La3PtO7 [#63] by r2SCAN -> unsigned on-site spin magnetic moment (Pt, w/ SOC) 0.16 μ_B, net spin magnetisation including spin-orbit coupling 0.52 μB per formula unit
Tl3Bi2PuSe6 [#12] by r2SCAN+rVV10 -> unsigned on-site spin magnetic moment (Pu, w/ SOC) 4.63 μ_B
NaSrPuCl6 [#163] by r2SCAN+rVV10 -> unsigned on-site spin magnetic moment (Pu, w/ SOC) 4.55 μ_B, net spin magnetisation including spin-orbit coupling 4.86 μB per formula unit
Ce6Pa4O19 [#8] by r2SCAN -> unsigned on-site spin magnetic moment (Ce, w/ SOC) 0.79 μ_B, net spin magnetisation including spin-orbit coupling 5.70 μB per formula unit